| crystal | symmetry | case | method | remark | result | experimental value |
|---|---|---|---|---|---|---|
| a single Co adatom on one layer of pseudomorphic W on Mo(110) | - | - | DFT (PBEsol) | the same calculation in r2SCAN+rVV10 missed its lab check on metal adatoms; functionals disagree on its spin; the added element's arrangement is assumed | energy of adsorption from the free atom (negative for stable adsorption) -5.531 eV | - |
| a shorted capacitor of tetragonal (P4mm) PbTiO3 (001) between RuO2-ended SrRuO3(001) electrodes | - | 17 cation planes thick, ending in PbO, at -2% biaxial strain, cubic perovskite SrRuO3 strained to fit the film, abrupt single-domain model | PBEsol on r2SCAN+rVV10 geometries | the same calculation in HSE06 missed its lab check; sensitive to spin; carriers spilled into the film in r2SCAN+rVV10, so barriers and fields reflect a pinned band edge, not the interface | electron injection barrier at the electrode from which the polarization points away 1.22 eV; electron Schottky barrier height with polarization pointing toward the interface -0.31 eV; hole injection barrier at the electrode from which the polarization points away 0.48 eV; Φ$_{p}$ (P pointing toward the interface) 2.01 eV | - |
| hydroxylated monoclinic HfO2(-111), with 2.3 terminal OH and 2.3 bridging OH per nm² | - | band of the bend of OH bonded to two Hf and Mo (the higher in wavenumber of 2 such; one mode per cell) at the reacting site after the step Mo(CO)6 → Mo(CO)5* + CO, 1.3 nm² cell | r2SCAN+rVV10 | not checked against measurements; the product may have lower forms | absolute IR intensity A per cell (E-field perpendicular to the surface) 15 km/mol | - |
| amorphous In-Ga oxide (In:Ga = 1:2) | - | O atom (of a hydroxyl; neighbours Ga at 1.92 Å (which has 5 O), Ga at 2.04 Å (5 O); H at 0.973 Å; 0.97 Å from the defect) at interstitial H (charge +1; as a hydroxyl; nearest metals Ga at 2.4 Å, Ga at 2.4 Å, Ga at 2.7 Å, Ga at 2.8 Å and Ga at 3.0 Å) | HSE06 on r2SCAN geometries | such values missed their lab check; a learned potential made the glass; includes a lasting rearrangement of the glass | nuclear quadrupole coupling constant C_Q of ¹⁷O -6.10 MHz; asymmetry parameter η of the electric field gradient tensor 0.63 | - |
| amorphous In-Ga-Zn oxide (In:Ga:Zn = 1:1:2) | - | O atom (bonded to 1 Ga and 2 Zn; 3.68 Å from the defect) at an O vacancy holding one H (charge -1; as H on metal; the missing O was bonded to 2 Ga and 1 Zn; nearest metals In at 1.8 Å, Zn at 2.1 Å, Ga at 2.7 Å, In at 3.0 Å and Ga at 3.1 Å) | LAK on r2SCAN geometries | such values missed their lab check; a learned potential made the glass; it may ionize in a larger cell; metals trap two of the electrons, and in HSE06 such forms are almost never as stable as charge +1 | nuclear quadrupole coupling constant C_Q of ¹⁷O 5.51 MHz | - |
| NiSi$_{2}$P$_{3}$ | No. 44 | DFT-r2SCAN optimised structure, a$_{0}$ < c$_{0}$ < b$_{0}$ | DFT (PBEsol) | - | ballistic conductance per unit area across the (001) plane 0.162 ×10¹⁵ S/m²; ballistic conductance per unit area across the (100) plane 0.319 ×10¹⁵ S/m²; ballistic conductance per unit area across the (010) plane 0.145 ×10¹⁵ S/m²; ballistic conductance per unit area across the (110) plane 0.312 ×10¹⁵ S/m²; ballistic conductance per unit area across the (101) plane 0.291 ×10¹⁵ S/m²; ballistic conductance per unit area across the (011) plane 0.159 ×10¹⁵ S/m² | - |
| NiSi | Pnma | (110) surface, outer planes as cut: Ni2/Si/Si/Ni at depths of 0.0/0.5/0.9/1.4 Å, axes: 5.2 × 3.4 × 5.6 Å | rev-vdW-DF2 | not checked against measurements | work function φ 4.7 eV | NiSi (Pnma): work function = 4.84 eV (approximate value) |
| bare Cu(111) | - | surface Cu atom (bonded to 9 Cu, and to F of the adsorbate; 0.1 Å above the adsorbate-free surface's top heavy atom) beside intact adsorbed AlMe2F, coverage 1.14 per nm² | r2SCAN+rVV10 | - | minimum Cu–Cu bond length 2.53 Å; upper end of the Cu–Cu bond-length range 2.55 Å; surface–adsorbate Cu–F bond length 2.17 Å | - |
| fluorinated bixbyite In2O3(111), with 3.4 F per nm² | - | reaction In* + F* + H2(g) → InH* + HF(g) at a top In atom (originally bonded to 3 O and 3 F), 1.78 nm² cell | r2SCAN+rVV10 | not checked against measurements; a state may be metastable | reaction energy of ligand uptake 1.66 eV | - |
| amorphous Ga-Zn-O with Ga:Zn = 2:1 | - | O atom (neighbours Ga at 1.84 Å (which has 3 O), Ga at 1.87 Å (4 O), Zn at 1.91 Å (4 O); 2.87 Å from the defect) at an O vacancy (charge +1; the missing O was bonded to 2 Ga and 1 Zn; nearest metals Ga at 1.7 Å, Ga at 1.8 Å, Zn at 2.2 Å, Zn at 3.0 Å and Ga at 3.0 Å) | DFT (r2SCAN) | not checked against measurements; a learned potential made the glass; this form is never the stable one in HSE06 | isotropic ¹⁷O hyperfine constant a$_{iso}$ -34.1 MHz; smallest-magnitude ¹⁷O A-tensor principal component -24.2 MHz; principal value of A(¹⁷O) with the second-largest magnitude -24.5 MHz; largest-magnitude ¹⁷O A-tensor principal component -53.5 MHz | - |
| short-circuited ZrN(111)/Pca2_1-HfO$_{2}$(001)/ZrN(111) heterostructure with each electrode terminated by its N plane | - | abrupt monodomain MFM stack, ferroelectric of 8 cation layers, rs-ZrN strained to its lattice, P with respect to cubic fluorite | r2SCAN+rVV10 | not checked against measurements | average out-of-plane polar cation–anion displacement in the bulk 0.29 Å | - |
| Y2C3 | I-43d | r2SCAN structure | DFT (r2SCAN) | - | ballistic conductance per unit area across the (001) plane 0.133 ×10¹⁵ S/m²; ballistic conductance per unit area across the (110) plane 0.136 ×10¹⁵ S/m²; ballistic conductance per unit area across the (111) plane 0.138 ×10¹⁵ S/m² | - |
| the gas-phase dissociative ionization e⁻ + Ir(NH2)2 → Ir(NH2) + NH2⁺ + 2 e⁻ | - | - | CCSD(T)//ωB97X-D3(BJ) | not checked against measurements | thermochemical threshold at 0 K 14.84 eV | - |
| gaseous Sn(OMe)2 | - | name: dimethoxotin | binary-encounter-Bethe (BEB) theory on Hartree-Fock orbitals with an ωB97M-V threshold | not checked against measurements | k$_{ion}$ (Maxwellian electrons, k$_{BT}$ = 2 eV) 3.1e-16 m³/s; k$_{ion}$ (Maxwellian electrons, k$_{BT}$ = 3 eV) 2.5e-15 m³/s; k$_{ion}$ (Maxwellian electrons, k$_{BT}$ = 5 eV) 1.6e-14 m³/s; k$_{ion}$ (Maxwellian electrons, k$_{BT}$ = 10 eV) 8.3e-14 m³/s | - |
| zinc blende GaN with Ca on 25% of the cation sites and Zr on 25% of the cation sites | - | stress-free, one quasi-random Ga24Ca12Zr12N48 cell | DFT (PBEsol) | not checked against measurements | total energy relative to the wurtzite structure 102.7 meV per formula unit | - |
| the reaction Al(CH3CH(CH2)CH3)(Cp)* → Al(CH3CH(CH2)CH3)* + (Cp)* on Al-terminated γ-TiAl(110) | - | - | harmonic transition-state theory on r2SCAN+rVV10//rev-vdW-DF2 | the same calculation in rev-vdW-DF2 missed its lab check on barriers; no saddle, as the path falls straight to the products; the slab's lower magnetic state isn't used | decadic logarithm of the forward rate coefficient in s⁻¹ at 200 °C 11.4; decadic logarithm of the forward rate coefficient in s⁻¹ at 300 °C 11.5; decadic logarithm of the forward rate coefficient in s⁻¹ at 400 °C 11.7; log10 of the reverse rate constant in s⁻¹ at 300 °C, per site at unit coverages 8.6 | - |
| amorphous In-Ga-Zn oxide (In:Ga:Zn = 1:3:2) | - | O vacancy (charge +1; the missing O was bonded to 2 Ga and 2 Zn; nearest metals Zn at 1.6 Å, Ga at 1.8 Å, Ga at 2.3 Å, Zn at 2.4 Å and Ga at 3.4 Å) | DFT (r2SCAN) | not checked against measurements; a learned potential made the glass; this form is never the stable one in HSE06 | second-moment width √M$_{2}$ of the full In, Ga and H ESR hyperfine envelope 88.8 mT; overall ESR hyperfine broadening from In, Ga and H nuclei (standard deviation σ, single dominant nucleus excluded) 8.5 mT; fractional spin participation ratio in a supercell of approximately 170 atoms 0.042 | - |
| diamond-cubic germanium | - | substitutional Sb dopant, q = +1, n$_{def}$ = 1 × 10²⁰ cm⁻³, no scattering by free carriers | r2SCAN + T-matrix and Boltzmann transport | this method missed its lab check on dopants that give free carriers | κ$_{L}$ (300 K, defect mass perturbation only) 52.5 W/mK; lattice thermal conductivity κ$_{L}$ at 300 K including only the force-constant perturbation of the defect 57.3 W/mK | - |
| amorphous SiO2 with 4.1 OH per nm² | - | reaction O-H* + RuCpEt(CO)2 → O-Ru(C5H5)(CO)2* + C2H6 (RuCpEt(CO)2 = dicarbonyl(cyclopentadienyl)(ethyl)ruthenium), 1.45 nm² cell, gas at 10 Pa | transition-state theory on HSE06-D3(BJ)//r2SCAN+rVV10 | r2SCAN+rVV10 missed its lab check on sticking probabilities; an approximate top, which may be no true saddle; one patch of a glass that a learned potential made; the slab has a lower form | log10 of the site-normalized net reaction rate in s⁻¹ at 150 °C, with competing channels neglected -1.5; log10 of the site-normalized net reaction rate in s⁻¹ at 250 °C, with competing channels neglected -1.5; log10 of the site-normalized net reaction rate in s⁻¹ at 350 °C, with competing channels neglected -1.4; log10 of the site-normalized net reaction rate in s⁻¹ at 450 °C, with competing channels neglected -1.3 | - |
| bare Ru(0001) slab | - | bis(ethylcyclopentadienyl)ruthenium adsorbed on a full inhibitor layer of thiophene (bound by thiophene → C4H4S*; 2.5 per nm²), less one molecule per cell,, supercell area of 1.57 nm² | transition-state theory on r2SCAN+rVV10 | not checked against measurements; with estimated vibrations | Arrhenius parameter E$_{a}$ of molecular desorption at 250 °C 1.10 eV; log₁₀ of the Arrhenius prefactor for desorption of the intact molecule, in s⁻¹, at 250 °C 18.2; common logarithm of k$_{des}$ in s⁻¹ for the molecularly adsorbed species leaving intact at 150 °C 5.1; common logarithm of k$_{des}$ in s⁻¹ for the molecularly adsorbed species leaving intact at 250 °C 7.6; common logarithm of k$_{des}$ in s⁻¹ for the molecularly adsorbed species leaving intact at 350 °C 9.3 | - |
| interstitial H near SiO$_{2}$ on polar GaN faces | - | 2.4 Å into amorphous SiO$_{2}$ from interface 2, N face (000$\bar{1}$) of GaN against SiO$_{2}$, bonded to 1 O at charge +1 and to 1 Ga at charge -1 | hybrid DFT (HSE06) | one site in one model; shallow levels aren't counted; its depth differs with its charge | thermodynamically stable charge state for E$_{F}$ at the GaN valence band maximum 1 e; stable charge q at the GaN conduction-band edge Fermi level position -1 e | - |
| orthorhombic antipolar ZrO$_{2}$ (space group No. 61, Pbca) containing gadolinium on 6.25% of its cation sites and charge-balancing oxygen vacancies on 1.56% of its O sites | - | on a (001) polar-phase template at +1% epitaxial strain, in its own energetically favored orientation, one Zr$_{30}$Gd$_{2}$O$_{63}$ quasirandom configuration | r2SCAN+rVV10 | - | cell volume normalised by the number of cation sites 34.37 Å³; mean in-plane stress (tensile positive) 2.8 GPa | - |
| isolated Na atom on a suspended pristine 1T-HfSe$_{2}$ monolayer | - | - | r2SCAN+rVV10 | this method missed its lab check | E$_{bind}$ at the most favourable binding site, free-atom reference, positive when bound 2.27 eV; energy of the Na atom at its global minimum site, bulk Na as reference -1.14 eV | - |
| the gas-phase reaction NbF5 + H2 → NbHF4 + HF | - | - | transition-state theory on ωB97M-V//PBE0-D3(BJ) | not checked against measurements; the saddle lies below the separated products | log10 k$_{eff}$ (s⁻¹) per molecule at 100 Pa co-reactant pressure and 200 °C -12.4; log10 k$_{eff}$ (s⁻¹) per molecule at 100 Pa co-reactant pressure and 300 °C -9.5; log10 k$_{eff}$ (s⁻¹) per molecule at 100 Pa co-reactant pressure and 400 °C -7.5 | - |
| interstitial oxygen in low-density amorphous InGaZnO$_{4}$ (5.53 g/cm³) | - | at a site where it rests at charge 0 as a peroxide ion, with O bonded to Zn at 2.05 Å, Zn at 2.05 Å, Zn at 2.35 Å, and O bonded to Zn at 2.14 Å, In at 2.20 Å, In at 2.26 Å, Fermi level at the conduction band minimum, against ½O2 | DD-PBE0 | a learned potential made the glass; not checked against measurements, and a related check on crystals missed; one site in one model | defect formation energy, q = 0 1.06 eV; defect formation energy, q = -2 -1.85 eV | - |
| single gas-phase pair of neutral He and N atoms | - | lowest state found, V(r)/(Z_1Z_2e²/4πε_0r) | scalar-relativistic r2SCAN | not checked against measurements | Coulomb screening factor for atoms 1.2 Å apart 0.0214; Coulomb screening factor for atoms 1.3 Å apart 0.0209; Coulomb screening factor for atoms 1.4 Å apart 0.0161; Coulomb screening factor for atoms 1.5 Å apart 0.0123; Coulomb screening factor for atoms 1.6 Å apart 0.00923; Coulomb screening factor for atoms 1.8 Å apart 0.00510 | - |
| gallium oxide | No. 12 | β-gallia-type structure, axes b < c < a, β = 104°, in hydrostatic tension | DFT (PBEsol) | past the first instability in r2SCAN | hydrostatic stress σ$_{h}$ (tension positive) at 4% average linear strain 15.4 GPa; hydrostatic stress σ$_{h}$ (tension positive) at 4.5% average linear strain 16.6 GPa; hydrostatic stress σ$_{h}$ (tension positive) at 4.8% average linear strain 16.9 GPa | - |
| gaseous InF2I⁻ | - | doublet, anion of: difluoroiodoindium | ωB97X-D3(BJ) | - | distance from the indium centre to a ligand fluorine atom 2.018 Å; In-I internuclear distance 2.762 Å; θ(F–In–F) 104 deg; F–In–I angle 108 deg | - |
| amorphous Si3N4 with 4.3 F and 4.3 NH per nm² | - | reaction Hf(NMe2)4 → Hf(NMe2)3* + NMe2* (opening one of the surface's Si-N bonds; Hf(NMe2)4 = tetrakis(dimethylamido)hafnium), 1.16 nm² cell, gas at 10 Pa | transition-state theory on ωB97M-V//r2SCAN+rVV10 | r2SCAN+rVV10 missed its lab check on sticking probabilities; crowded by its periodic images; its edge-sharing tetrahedra may be unusually reactive; one patch of a glass that a learned potential made; the saddle may be that of another motion; the slab has a lower form | log k (base 10, k in s⁻¹) for the surface reaction from the adsorbed state at 250 °C 8.6 | - |
| interstitial F in non-crystalline In-Ga oxide of metal ratio In:Ga = 2:1 | - | -1 charge state, F as fluoride coordinated to three In atoms at 2.13, 2.25 and 2.45 Å | DFT (r2SCAN) | a learned potential made the glass | highest defect-mode frequency in the harmonic, fixed-host approximation 411 cm-1; Bader partial charge on that fluorine -0.81 e | - |
| boron nitride | No. 216 | substitutional Ti impurity at the B site, q = +1, n$_{def}$ = 1 × 10²⁰ cm⁻³, no scattering by free carriers | PBEsol (partly with r2SCAN force constants) + T-matrix and Boltzmann transport | the same calculation in r2SCAN missed its lab check on dopants that give free carriers; the defect's scattering is probably a little low; from a small supercell, whose images affect the defect strongly | lattice thermal conductivity at 300 K with a boundary scattering length of 20 nm 56.5 W/mK; lattice thermal conductivity at 300 K with a boundary scattering length of 100 nm 132 W/mK; lattice thermal conductivity at 300 K with a boundary scattering length of 1000 nm 217 W/mK | - |
| single gas-phase pair of neutral P and Rb atoms | - | pair energy minus the sum of the isolated-atom energies, lowest state found | scalar-relativistic LDA | not checked against measurements | pair interaction energy at an interatomic distance of 0.5 Å 1121.5 eV; pair interaction energy at an interatomic distance of 0.6 Å 630.2 eV; pair interaction energy at an interatomic distance of 0.7 Å 383.7 eV; pair interaction energy at an interatomic distance of 0.8 Å 250.7 eV; pair interaction energy at an interatomic distance of 0.9 Å 170.2 eV; pair interaction energy at an interatomic distance of 1 Å 114.7 eV | - |